DFT results

formula & space group & case & method & remark & result \\
\hline
Cd2Zn2SeTe3 & Fmm2 & C2 site ordering & DFT-r2SCAN & - & E − E(Fmm2 ordering) -0.028 meV atom⁻¹ \\
TiNbSb & Pnma & - & vdW-DF3-opt1 & doubtful: it includes the strain energy of another functional's geometry & ΔHf -0.35 eV/atom \\